DFT results

r²SCAN+rVV10 gives a vacuum-separated ZrO$_{2}$ (010) slab containing 6 cation layers and constructed from the monoclinic structure (space group P21/c) (HCl coverage of 1 per 27 Å² on each side) (remark: not checked against measurements) a σ$_{surf}$ along the 5.13 Å cell vector (tension-positive convention) of -0.55 N/m, a surface stress perpendicular to the 5.13 Å cell edge (tensile positive) of 0.59 N/m and a surface shear stress magnitude along the 5.13 Å cell vector of 1.98 N/m.